the a-Si2Y2O7/GaN insulator-semiconductor interface was studied in r²SCAN with hybrid band edges (remark: a learned potential made the glass; this method failed a lab check: barrier for electrons), where its conduction band lineup (insulator measured from the semiconductor) equals 2.615 eV.
Within r²SCAN+rVV10 with HSE06 band edges, the Pb (111)/monolayer GeS junction (remark: this method failed a lab check: a barrier's change between two contacts, against spectra) is found to have a Schottky barrier to the conduction band of 0.824 eV and a Schottky barrier to the valence band of 1.575 eV.